Relaxed structures from a DFT study of these cases:
- O on C's site with added H near the interface of nitrided SiO2 on the polar faces of 4H-SiC
- O on C's site near the interface of nitrided SiO2 on the polar faces of 4H-SiC

They can include metastable forms and reference structures, such as a clean host or a free molecule. Learned potentials proposed many of the starting structures, and made any amorphous part.

A periodic cell (C82H3N13O63Si122), relaxed in r2SCAN:
283
Lattice="11.0972 0 0 -0.4268 11.089 0 -0.4669 -0.38 26.8402" pbc="T T T"
C 7.989 0.708 0.542
C 2.031 2.065 0.712
C 3.29 7.295 0.695
C 0.213 7.955 0.687
C 10.133 2.945 0.794
C 6.345 6.521 0.755
N 5.009 1.384 0.923
C 1.22 5.065 0.863
N 8.38 8.793 0.887
N 5.409 9.572 0.865
N 2.455 10.256 0.941
N 10.548 10.977 0.896
N 7.099 3.614 0.97
N 4.197 4.292 0.973
N 9.256 5.831 1.006
Si 9.733 1.142 1.304
Si 6.685 1.909 1.349
Si 5.032 7.859 1.279
Si 1.998 8.557 1.332
Si 10.051 9.295 1.294
Si 7.108 10.014 1.251
Si 1.581 0.33 1.357
Si 3.762 2.595 1.359
Si 0.768 3.338 1.422
Si 8.781 4.142 1.429
Si 5.846 4.783 1.435
Si 2.948 5.522 1.427
Si 8.054 7.082 1.402
Si 4.144 10.764 1.359
Si -0.152 6.256 1.467
C 1.583 0.384 3.248
C 9.688 1.14 3.209
C 6.715 1.863 3.241
C 4.998 7.779 3.197
C 1.998 8.505 3.23
C 10.131 9.245 3.209
C 7.133 10.035 3.182
C 4.147 10.74 3.249
C 3.717 2.598 3.257
C 0.75 3.34 3.29
C 8.836 4.095 3.296
C 5.861 4.834 3.301
C 2.886 5.572 3.295
C -0.112 6.295 3.318
C 7.985 7.063 3.276
Si 8.841 10.494 3.841
Si 6.282 0.147 3.874
Si 3.292 0.877 3.887
Si 0.304 1.609 3.878
Si 8.413 2.36 3.886
Si 5.431 3.096 3.897
Si 2.458 3.836 3.91
Si 10.552 4.568 3.92
Si 7.562 5.334 3.921
Si 4.588 6.069 3.904
Si 1.597 6.796 3.912
Si 9.694 7.544 3.904
Si 6.706 8.303 3.856
Si 3.715 9.012 3.862
Si 0.727 9.745 3.872
C 8.839 10.487 5.747
C 6.282 0.145 5.779
C 3.295 0.882 5.785
C 0.305 1.61 5.771
C 8.419 2.358 5.781
C 5.438 3.1 5.787
C 2.452 3.842 5.792
C 10.554 4.576 5.798
C 7.563 5.33 5.802
C 4.586 6.069 5.79
C 1.595 6.805 5.808
C 9.694 7.542 5.789
C 6.703 8.288 5.764
C 3.717 9.012 5.774
C 0.732 9.744 5.774
Si 1.586 0.379 6.387
Si 9.694 1.114 6.388
Si 6.715 1.869 6.411
Si 3.733 2.613 6.407
Si 0.739 3.339 6.397
Si 8.84 4.092 6.408
Si 5.857 4.831 6.423
Si 2.883 5.57 6.417
Si -0.124 6.311 6.414
Si 7.986 7.054 6.419
Si 5.005 7.787 6.41
Si 2.015 8.528 6.428
Si 10.117 9.263 6.403
Si 7.134 10.002 6.399
Si 4.148 10.739 6.398
C 1.593 0.376 8.286
C 9.697 1.107 8.269
C 6.717 1.872 8.301
C 3.737 2.617 8.288
C 0.738 3.336 8.269
C 8.837 4.096 8.28
C 5.852 4.829 8.311
C 2.881 5.574 8.29
C -0.123 6.318 8.285
C 7.991 7.048 8.312
C 5.002 7.782 8.297
C 10.119 9.267 8.293
C 7.13 9.999 8.295
C 4.148 10.742 8.312
C 2.017 8.543 8.363
Si -0.116 -0.108 8.924
Si 7.993 0.632 8.928
Si 5.01 1.392 8.929
Si 2.038 2.103 8.881
Si 10.099 2.843 8.866
Si 7.139 3.605 8.938
Si 1.167 5.091 8.884
Si 6.282 6.552 8.948
Si 8.415 8.774 8.939
Si 5.427 9.493 8.931
Si 2.448 10.274 8.896
Si 4.146 4.344 8.966
Si 9.282 5.81 8.955
Si 3.304 7.285 8.963
Si 0.286 8.032 8.961
C 2.053 2.076 10.745
C 10.087 2.827 10.717
C 1.16 5.062 10.724
O 2.515 10.514 10.727
C -0.068 -0.109 10.831
C 7.998 0.629 10.825
C 5.005 1.38 10.823
C 7.14 3.602 10.83
C 6.284 6.552 10.842
C 3.334 7.253 10.83
C 0.216 8.031 10.829
C 8.405 8.785 10.834
C 5.378 9.493 10.83
C 4.14 4.335 10.868
C 9.29 5.795 10.851
Si 0.726 3.335 11.16
Si 9.719 1.142 11.44
Si 6.716 1.885 11.439
Si 8.871 4.069 11.443
Si 8.007 7.036 11.445
Si 4.186 10.769 11.446
Si 1.57 0.458 11.504
Si 3.713 2.624 11.464
Si 5.856 4.827 11.483
Si 2.778 5.571 11.545
Si -0.041 6.269 11.549
Si 4.984 7.745 11.495
Si 10.117 9.274 11.483
Si 7.112 10 11.453
Si 1.821 7.848 11.737
C 0.733 3.321 12.888
C 9.722 1.153 13.335
C 6.678 1.875 13.305
C 7.992 7.052 13.311
C 7.097 10 13.335
C 4.106 10.699 13.307
C 1.604 0.392 13.448
C 3.689 2.595 13.366
C 8.895 4.031 13.362
C 5.907 4.826 13.401
C 4.958 7.715 13.416
C 10.108 9.298 13.394
C 2.84 5.46 13.492
C -0.164 6.219 13.515
C 1.959 8.487 13.454
Si 6.245 0.153 13.928
Si 0.352 1.823 13.893
Si 8.4 2.345 13.926
Si 2.216 3.715 13.916
Si -0.388 4.364 13.928
Si 7.665 5.322 13.936
Si 3.672 8.97 13.938
Si 8.795 10.537 13.948
Si 3.33 0.883 13.99
Si 5.419 3.124 13.991
Si 9.668 7.562 13.984
Si 6.689 8.252 13.973
Si 4.555 5.947 14.08
Si 1.558 6.701 14.088
Si 0.713 9.728 14.085
C 0.733 3.249 15.212
H 6.701 8.262 15.454
O 3.623 0.95 15.615
O 8.372 2.171 15.565
O 7.956 5.445 15.553
O 3.502 8.946 15.568
O 8.531 10.721 15.581
N 6.274 0.395 15.673
O 4.6 5.701 15.728
N 9.497 7.779 15.694
N 5.363 3.095 15.754
N 0.735 9.432 15.835
N 1.637 6.78 15.898
Si 7.899 0.735 16.189
Si 5.037 1.455 16.288
H 0.715 3.2 16.3
Si 2.14 8.425 16.298
Si 8.991 6.314 16.45
Si 5.023 4.492 16.747
O 10.359 5.441 16.734
Si -0.621 8.774 16.719
Si 0.615 6.257 17.204
O 6.138 5.14 17.746
O 7.881 0.85 17.768
O 3.915 3.928 17.834
O 8.221 6.762 17.771
O 0.023 7.685 17.751
O 2.589 8.438 17.832
O 9.754 9.696 17.838
O 4.882 1.502 17.904
Si 6.875 6.337 18.542
O 1.161 5.655 18.633
O 5.946 7.659 18.702
O 0.277 0.655 18.835
Si 3.988 2.586 18.753
O 2.503 1.997 18.974
Si 10.004 10.476 19.225
Si 7.607 0.379 19.28
O 6.021 10.328 19.337
Si 2.463 8.859 19.369
O 2.074 10.429 19.394
Si 1.716 0.745 19.58
O 8.996 -0.231 19.793
Si 5.528 8.824 19.751
O 7.432 5.816 19.96
Si 0.68 6.382 20.039
O 3.94 8.771 20.009
O 7.397 1.734 20.134
O 10.139 6.22 20.133
O 1.426 7.844 20.108
O 4.625 2.796 20.215
O -0.388 9.813 20.567
Si 8.806 5.518 20.763
O 8.925 3.887 20.862
O 1.407 0.871 21.181
O 6.22 8.435 21.153
Si 7.912 2.707 21.336
O 1.193 5.653 21.4
Si 5.124 2.615 21.738
Si 0.203 10.675 21.833
O 6.543 3.385 21.902
O 5.436 1.072 22.154
O 8.581 6.122 22.237
O 7.594 10.416 22.156
O 8.641 1.83 22.493
Si 6.603 9.199 22.507
O 3.979 3.123 22.746
O 10.521 0.043 22.783
O 1.258 9.904 22.797
Si 8.963 0.324 22.997
Si 1.294 5.785 23.001
O 5.312 9.81 23.259
O 2.353 6.922 23.444
Si 5.278 0.239 23.533
Si 7.731 6.606 23.499
O 7.339 8.159 23.457
O 1.828 4.375 23.558
O 6.398 5.702 23.668
O -0.096 6.137 23.737
O 3.716 0.226 23.866
Si 3.185 3.662 24.035
Si 2.034 10.357 24.154
O 8.612 0.009 24.566
O 4.593 7.319 24.698
O 6.133 0.875 24.777
O 4.2 4.68 24.779
Si 5.297 5.861 24.829
O 8.634 6.536 24.82
Si 2.995 7.526 24.789
O 2.573 9.06 24.93
O 1.505 0.131 25.125
O 2.653 2.531 25.065
Si 10.127 6.055 25.096
O -0.051 2.16 25.204
O 8.272 2.37 25.343
Si 7.598 0.87 25.507
O 9.986 4.471 25.459
Si 1.426 1.654 25.675
Si 9.737 2.913 25.815
O 2.529 6.705 26.119
O -0.284 7.15 26.119
O 6.132 5.862 26.207
H 0.798 4.692 26.613

A periodic cell (C82H3N13O63Si122), relaxed in r2SCAN:
283
Lattice="11.0972 0 0 -0.4268 11.089 0 -0.4669 -0.38 26.8402" pbc="T T T"
C 7.988 0.692 0.546
C 2.028 2.048 0.715
C 3.287 7.277 0.691
C 0.209 7.936 0.684
C 10.131 2.929 0.799
C 6.342 6.504 0.754
N 5.008 1.365 0.923
C 1.216 5.045 0.863
N 8.376 8.774 0.887
N 5.408 9.555 0.865
N 2.451 10.238 0.94
N 10.545 10.959 0.899
N 7.096 3.596 0.972
N 4.196 4.271 0.97
N 9.249 5.811 1.005
Si 9.731 1.124 1.311
Si 5.029 7.841 1.277
Si 1.995 8.539 1.329
Si 10.047 9.277 1.296
Si 7.106 9.996 1.254
Si 1.578 0.313 1.359
Si 6.683 1.891 1.353
Si 3.76 2.576 1.361
Si 0.765 3.319 1.428
Si 8.777 4.123 1.433
Si 5.844 4.764 1.435
Si 2.947 5.501 1.421
Si 8.05 7.064 1.404
Si 4.142 10.746 1.359
Si -0.159 6.236 1.462
C 1.581 0.365 3.249
C 9.687 1.121 3.218
C 6.713 1.845 3.244
C 4.997 7.759 3.194
C 1.993 8.482 3.226
C 10.126 9.227 3.21
C 7.132 10.016 3.184
C 4.145 10.721 3.247
C 3.716 2.578 3.258
C 0.747 3.318 3.295
C 8.832 4.074 3.301
C 5.858 4.815 3.302
C 2.886 5.548 3.287
C -0.121 6.272 3.312
C 7.982 7.045 3.28
Si 8.839 10.475 3.849
Si 6.281 0.128 3.875
Si 3.289 0.857 3.889
Si 0.304 1.588 3.891
Si 8.411 2.339 3.895
Si 5.429 3.077 3.901
Si 2.456 3.814 3.91
Si 10.548 4.546 3.922
Si 7.559 5.316 3.924
Si 4.585 6.05 3.903
Si 1.591 6.765 3.893
Si 9.692 7.526 3.905
Si 6.701 8.286 3.859
Si 3.714 8.991 3.854
Si 0.722 9.727 3.87
C 6.283 0.127 5.776
C 3.295 0.86 5.784
C 0.309 1.587 5.791
C 8.418 2.336 5.791
C 5.435 3.081 5.791
C 2.449 3.816 5.793
C 10.549 4.551 5.801
C 7.56 5.314 5.805
C 4.581 6.051 5.792
C 1.586 6.759 5.776
C 9.691 7.526 5.794
C 6.696 8.272 5.77
C 3.713 8.988 5.76
C 0.729 9.722 5.769
C 8.837 10.469 5.759
Si 1.594 0.351 6.407
Si 9.696 1.095 6.409
Si 6.71 1.848 6.419
Si 3.729 2.587 6.412
Si 0.738 3.32 6.413
Si 8.834 4.071 6.411
Si 5.854 4.813 6.423
Si 2.877 5.542 6.408
Si -0.129 6.285 6.403
Si 7.981 7.041 6.419
Si 4.996 7.773 6.415
Si 2.004 8.476 6.376
Si 10.118 9.25 6.413
Si 7.13 9.987 6.412
Si 4.152 10.717 6.39
C 1.622 0.33 8.319
C 9.706 1.091 8.293
C 6.708 1.852 8.311
C 3.732 2.592 8.291
C 0.738 3.319 8.291
C 8.827 4.08 8.284
C 5.849 4.816 8.312
C 2.877 5.537 8.287
C -0.135 6.291 8.281
C 7.983 7.044 8.313
C 4.992 7.773 8.311
C 1.997 8.451 8.257
C 10.122 9.261 8.311
C 7.125 9.989 8.31
C 4.151 10.716 8.287
Si 2.472 10.139 8.817
Si 7.993 0.623 8.948
Si 4.992 1.361 8.936
Si 2.04 2.075 8.918
Si 10.096 2.832 8.88
Si 7.13 3.587 8.942
Si 1.163 5.081 8.895
Si 9.264 5.8 8.933
Si 6.275 6.545 8.948
Si 3.294 7.244 8.94
Si 0.283 8.008 8.924
Si 8.414 8.774 8.949
Si -0.087 -0.112 8.976
Si 4.147 4.314 8.953
Si 5.418 9.492 8.97
O 2.694 9.746 10.485
C 10.08 2.85 10.729
C 7.995 0.642 10.842
C 4.965 1.375 10.825
C 2.028 2.152 10.768
C 7.13 3.603 10.837
C 1.155 5.129 10.759
C 9.268 5.817 10.836
C 6.278 6.562 10.842
C 0.287 8.042 10.834
C 8.416 8.805 10.843
C -0.031 -0.074 10.886
C 4.155 4.33 10.862
C 3.291 7.215 10.855
C 5.357 9.528 10.877
Si 0.711 3.37 11.181
Si 6.689 1.871 11.447
Si 8.857 4.077 11.449
Si 7.99 7.07 11.444
Si 1.997 8.403 11.434
Si 9.736 1.155 11.459
Si 3.694 2.617 11.477
Si 5.863 4.837 11.485
Si 2.846 5.517 11.498
Si -0.126 6.296 11.487
Si 4.982 7.77 11.496
Si 10.136 9.318 11.489
Si 7.09 10.019 11.469
Si 3.978 10.801 11.51
Si 1.687 0.532 11.698
C 0.71 3.364 12.91
C 6.665 1.901 13.318
C 7.99 7.083 13.309
C 1.971 8.556 13.314
C 9.708 1.203 13.353
C 3.669 2.631 13.396
C 8.886 4.08 13.37
C 5.893 4.852 13.4
C 2.816 5.527 13.432
C -0.138 6.296 13.437
C 4.96 7.74 13.418
C 10.108 9.341 13.396
C 7.099 10.03 13.356
C 4.109 10.733 13.397
C 1.529 0.501 13.66
Si 8.387 2.384 13.935
Si 2.191 3.77 13.919
Si -0.391 4.433 13.921
Si 7.647 5.357 13.935
Si 3.683 9.006 13.933
Si 6.241 0.176 13.96
Si 0.318 1.898 13.977
Si 5.408 3.148 14.001
Si 9.666 7.617 13.964
Si 6.688 8.286 13.98
Si 8.796 10.583 13.955
Si 3.307 0.915 14.07
Si 4.543 5.985 14.063
Si 1.558 6.764 14.068
Si 0.703 9.797 14.091
C 0.704 3.392 15.235
H 6.696 8.269 15.461
O 8.379 2.216 15.577
O 7.93 5.486 15.552
O 3.47 8.937 15.55
O 8.557 10.759 15.595
N 6.304 0.431 15.708
O 3.648 1.005 15.688
O 4.541 5.702 15.705
N 9.495 7.804 15.678
N 5.385 3.131 15.765
N 0.738 9.434 15.828
N 1.619 6.813 15.852
Si 7.926 0.775 16.206
Si 5.076 1.495 16.322
H 0.69 3.387 16.324
Si 2.127 8.444 16.307
Si 8.967 6.353 16.442
Si 5.008 4.519 16.741
O 10.333 5.474 16.716
Si -0.625 8.796 16.708
Si 0.599 6.271 17.174
O 6.12 5.194 17.723
O 0.033 7.704 17.73
O 7.926 0.884 17.787
O 3.913 3.952 17.842
O 8.211 6.81 17.766
O 2.604 8.417 17.829
O 9.764 9.714 17.837
O 4.943 1.554 17.941
Si 6.867 6.37 18.535
O 1.155 5.667 18.599
O 5.941 7.69 18.703
O 0.279 0.676 18.843
Si 4.006 2.614 18.768
O 2.529 1.997 18.974
Si 10.011 10.491 19.228
Si 7.621 0.399 19.288
O 6.027 10.355 19.336
Si 2.467 8.861 19.363
O 2.065 10.427 19.358
Si 1.728 0.751 19.572
O 9.002 -0.23 19.805
Si 5.53 8.853 19.754
O 7.433 5.821 19.94
Si 0.682 6.381 20.021
O 3.941 8.798 20.013
O 10.141 6.223 20.115
O 1.431 7.841 20.096
O 7.407 1.746 20.151
O 4.625 2.84 20.236
O -0.375 9.819 20.561
Si 8.804 5.53 20.753
O 8.926 3.902 20.872
O 6.229 8.454 21.15
O 1.433 0.865 21.177
Si 7.921 2.717 21.353
O 1.192 5.652 21.384
Si 5.131 2.624 21.752
Si 0.216 10.678 21.83
O 6.552 3.389 21.925
O 5.437 1.076 22.152
O 8.572 6.15 22.218
O 7.597 10.428 22.168
O 8.657 1.841 22.504
Si 6.606 9.209 22.511
O 10.531 0.05 22.775
O 3.988 3.116 22.766
O 1.265 9.902 22.795
Si 8.976 0.331 23.005
Si 1.293 5.779 22.988
O 5.306 9.811 23.252
O 2.347 6.919 23.439
Si 5.279 0.24 23.531
O 1.831 4.371 23.543
Si 7.726 6.612 23.493
O 7.333 8.165 23.463
O 6.393 5.706 23.662
O -0.1 6.122 23.725
O 3.718 0.228 23.868
Si 3.181 3.661 24.043
Si 2.038 10.355 24.154
O 8.628 0.011 24.573
O 4.589 7.316 24.698
O 6.141 0.867 24.775
O 4.194 4.682 24.786
Si 5.296 5.859 24.828
O 8.634 6.525 24.808
Si 2.991 7.52 24.786
O 2.575 9.056 24.927
O 1.505 0.125 25.122
O 2.643 2.534 25.072
Si 10.126 6.043 25.088
O -0.056 2.15 25.207
O 8.266 2.365 25.351
Si 7.601 0.861 25.512
O 9.984 4.461 25.458
Si 1.421 1.645 25.679
Si 9.733 2.904 25.82
O 2.522 6.697 26.114
O -0.288 7.136 26.114
O 6.135 5.854 26.204
H 0.791 4.667 26.613

A periodic cell (C82H3N13O63Si122, charge +1, net moment 1 μB), relaxed in r2SCAN:
283
Lattice="11.0972 0 0 -0.4268 11.089 0 -0.4669 -0.38 26.8402" pbc="T T T"
C 7.988 0.707 0.544
C 2.029 2.064 0.713
C 3.289 7.294 0.694
C 0.211 7.954 0.687
C 10.132 2.944 0.795
C 6.345 6.52 0.754
N 5.008 1.383 0.925
C 1.219 5.064 0.865
N 8.379 8.793 0.888
N 5.409 9.572 0.867
N 2.454 10.255 0.944
N 10.547 10.976 0.898
N 7.098 3.613 0.972
N 4.196 4.291 0.975
N 9.255 5.83 1.01
Si 7.107 10.014 1.248
Si 9.731 1.141 1.302
Si 6.685 1.908 1.346
Si 5.031 7.858 1.274
Si 1.997 8.557 1.328
Si 10.05 9.295 1.291
Si 1.58 0.33 1.354
Si 3.76 2.594 1.356
Si 0.766 3.337 1.42
Si 8.781 4.141 1.425
Si 5.846 4.783 1.432
Si 2.947 5.521 1.424
Si 8.053 7.082 1.399
Si 4.143 10.764 1.355
Si -0.153 6.256 1.464
C 9.688 1.139 3.212
C 6.714 1.862 3.242
C 4.997 7.779 3.197
C 1.997 8.504 3.232
C 10.13 9.245 3.211
C 7.133 10.034 3.184
C 4.146 10.739 3.249
C 1.582 0.384 3.25
C 3.716 2.598 3.258
C 0.749 3.339 3.292
C 8.836 4.094 3.297
C 5.86 4.834 3.302
C 2.885 5.571 3.297
C -0.114 6.294 3.32
C 7.984 7.063 3.278
Si 8.841 10.493 3.838
Si 6.282 0.146 3.869
Si 3.291 0.877 3.882
Si 0.303 1.61 3.877
Si 8.412 2.359 3.882
Si 5.431 3.096 3.892
Si 2.457 3.836 3.906
Si 10.551 4.567 3.917
Si 7.561 5.334 3.916
Si 4.588 6.068 3.899
Si 1.596 6.796 3.907
Si 9.694 7.544 3.9
Si 6.704 8.303 3.853
Si 3.714 9.011 3.857
Si 0.726 9.744 3.868
C 6.282 0.144 5.78
C 3.295 0.882 5.785
C 0.305 1.613 5.777
C 8.419 2.357 5.781
C 5.438 3.099 5.787
C 2.451 3.842 5.795
C 10.554 4.576 5.801
C 7.563 5.329 5.802
C 4.585 6.069 5.792
C 1.593 6.804 5.811
C 9.692 7.542 5.792
C 6.7 8.287 5.768
C 3.716 9.011 5.776
C 0.731 9.744 5.777
C 8.84 10.485 5.752
Si 1.586 0.38 6.38
Si 9.694 1.114 6.384
Si 6.714 1.868 6.405
Si 3.733 2.611 6.4
Si 0.739 3.343 6.397
Si 8.839 4.09 6.4
Si 5.858 4.83 6.414
Si 2.882 5.57 6.41
Si -0.125 6.31 6.407
Si 7.983 7.053 6.412
Si 5.002 7.787 6.407
Si 2.014 8.529 6.42
Si 10.117 9.262 6.401
Si 7.133 10.002 6.395
Si 4.149 10.739 6.39
C 1.591 0.379 8.285
C 9.698 1.106 8.271
C 6.717 1.87 8.301
C 3.739 2.615 8.286
C 0.739 3.343 8.283
C 8.835 4.093 8.278
C 5.853 4.827 8.309
C 2.881 5.573 8.294
C -0.126 6.317 8.288
C 7.987 7.048 8.312
C 4.998 7.781 8.305
C 10.12 9.264 8.302
C 7.129 9.998 8.297
C 4.15 10.742 8.312
C 2.015 8.543 8.369
Si -0.115 -0.107 8.92
Si 7.993 0.632 8.926
Si 5.012 1.39 8.924
Si 2.04 2.103 8.877
Si 10.097 2.842 8.863
Si 7.139 3.601 8.932
Si 4.15 4.339 8.948
Si 1.167 5.099 8.886
Si 9.273 5.807 8.937
Si 6.279 6.55 8.942
Si 8.412 8.773 8.935
Si 5.427 9.494 8.929
Si 2.449 10.28 8.878
Si 3.3 7.282 8.954
Si 0.285 8.028 8.95
C 2.054 2.082 10.744
C 10.089 2.829 10.716
C 1.164 5.096 10.747
O 2.512 10.514 10.735
C -0.066 -0.114 10.832
C 8 0.628 10.827
C 5.006 1.379 10.824
C 7.14 3.599 10.829
C 9.269 5.79 10.842
C 6.277 6.55 10.842
C 0.226 8.005 10.848
C 8.406 8.782 10.834
C 5.376 9.489 10.832
C 4.152 4.325 10.859
C 3.313 7.24 10.851
Si 0.727 3.341 11.157
Si 9.72 1.141 11.441
Si 6.718 1.882 11.442
Si 8.865 4.058 11.445
Si 7.993 7.041 11.445
Si 1.569 0.463 11.504
Si 3.716 2.614 11.466
Si 5.867 4.824 11.485
Si 2.832 5.524 11.515
Si -0.117 6.252 11.517
Si 4.989 7.746 11.503
Si 10.11 9.276 11.489
Si 7.113 10.001 11.456
Si 4.192 10.773 11.45
Si 1.868 8.041 11.666
C 0.734 3.321 12.882
C 9.726 1.155 13.337
C 6.681 1.876 13.307
C 7.995 7.051 13.31
C 7.098 10.001 13.338
C 4.106 10.7 13.311
C 3.691 2.602 13.368
C 8.898 4.035 13.365
C 5.906 4.826 13.4
C 4.962 7.716 13.419
C 1.958 8.462 13.438
C 10.108 9.301 13.393
C 1.608 0.391 13.45
C 2.829 5.481 13.456
C -0.141 6.232 13.477
Si 6.248 0.155 13.937
Si 0.354 1.826 13.894
Si 8.402 2.345 13.935
Si 2.215 3.719 13.905
Si -0.383 4.364 13.921
Si 7.664 5.322 13.939
Si 3.678 8.969 13.939
Si 3.333 0.887 13.999
Si 5.424 3.124 14
Si 9.669 7.568 13.98
Si 6.695 8.255 13.981
Si 8.795 10.54 13.954
Si 4.555 5.95 14.075
Si 1.559 6.696 14.129
Si 0.709 9.727 14.086
C 0.74 3.264 15.206
H 6.703 8.259 15.46
O 3.627 0.952 15.618
O 8.377 2.17 15.57
O 7.958 5.445 15.55
O 3.487 8.949 15.561
O 8.533 10.721 15.583
N 6.277 0.396 15.678
O 4.568 5.682 15.713
N 9.5 7.775 15.686
N 5.366 3.095 15.756
N 0.733 9.426 15.828
N 1.639 6.78 15.901
Si 7.901 0.735 16.202
Si 5.04 1.456 16.299
H 0.726 3.221 16.295
Si 2.136 8.433 16.315
Si 8.988 6.315 16.454
O 10.362 5.44 16.716
Si -0.627 8.775 16.719
Si 5.016 4.491 16.752
Si 0.611 6.251 17.215
O 6.133 5.159 17.727
O 0.027 7.685 17.741
O 7.88 0.849 17.776
O 3.913 3.925 17.836
O 8.221 6.769 17.768
O 2.593 8.437 17.838
O 9.753 9.696 17.834
O 4.884 1.504 17.91
Si 6.873 6.343 18.545
O 1.16 5.651 18.634
O 5.95 7.666 18.703
O 0.281 0.648 18.83
Si 3.988 2.585 18.765
O 2.505 1.993 18.977
Si 10.007 10.474 19.229
Si 7.608 0.379 19.294
O 6.019 10.331 19.344
Si 2.466 8.857 19.383
O 2.077 10.426 19.393
Si 1.716 0.742 19.585
O 8.998 -0.237 19.794
Si 5.531 8.825 19.761
O 7.435 5.806 19.952
O 3.943 8.765 20.016
O 7.405 1.737 20.139
O 10.14 6.216 20.128
Si 0.681 6.375 20.05
O 1.425 7.838 20.105
O 4.63 2.803 20.22
O -0.383 9.807 20.564
Si 8.806 5.517 20.768
O 8.929 3.889 20.873
O 1.404 0.866 21.183
O 6.226 8.43 21.158
Si 7.917 2.707 21.347
O 1.195 5.647 21.405
Si 5.127 2.616 21.746
Si 0.203 10.668 21.837
O 6.546 3.385 21.91
O 5.436 1.072 22.155
O 8.577 6.138 22.232
O 7.588 10.419 22.158
O 8.648 1.828 22.499
Si 6.6 9.199 22.514
O 10.519 0.03 22.784
O 3.981 3.123 22.751
O 1.261 9.899 22.798
Si 8.963 0.319 23.001
Si 1.297 5.781 23.008
O 5.304 9.807 23.256
O 2.356 6.92 23.446
Si 5.274 0.237 23.533
Si 7.729 6.611 23.501
O 7.335 8.164 23.468
O 1.829 4.372 23.565
O 6.397 5.703 23.668
O -0.095 6.135 23.737
O 3.713 0.228 23.865
Si 3.187 3.661 24.041
Si 2.034 10.355 24.155
O 8.613 0.006 24.57
O 4.594 7.318 24.71
O 6.132 0.871 24.778
O 4.202 4.678 24.786
Si 5.298 5.859 24.83
O 8.634 6.533 24.82
Si 2.996 7.526 24.791
O 2.575 9.06 24.934
O 1.504 0.127 25.127
O 2.656 2.529 25.072
Si 10.126 6.054 25.095
O -0.052 2.159 25.205
O 8.269 2.369 25.346
Si 7.596 0.868 25.505
O 9.987 4.471 25.464
Si 1.425 1.651 25.673
Si 9.735 2.913 25.812
O 2.524 6.704 26.122
O -0.285 7.148 26.121
O 6.138 5.857 26.209
H 0.796 4.691 26.615
